DFT results

1. AsBi3Se3 in #11, Te_Se (site 1 of 3), 1-in-12 replacement: PET-OMAD-S (machine-learned potential) (remark: doubtful: the cells may differ in a second way, such as a distortion that only some of them made, so their differences needn't come from the stated change) substitution energy 0.21 eV
2. BiCaIO2 in #63, S_O, 1-in-12 replacement: DFT (PBEsol) substitution energy 3.15 eV
3. CaPd2Sb in #62, Ba_Ca, 1-in-8 replacement: DFT (r2SCAN) substitution energy 0.18 eV
4. laitakarite (Bi4Se3), O_Se (3-fold site), 1-in-12 replacement: HSE06+D3(BJ) substitution energy -0.18 eV